Simulation summary

Compound & Symmetry & System & Functional & Maximum phonon frequency at Γ (simulation cell) [cm-1] \\
\hline
ordered ScAl$_{0.5}$Ga$_{0.5}$O$_{3}$ & R3 & - & LDA & 682.3 \\
SrPSe$_{3}$ & - & two-dimensional crystal & PET-MAD-S 1.6 (machine-learned potential) & 460.5 \\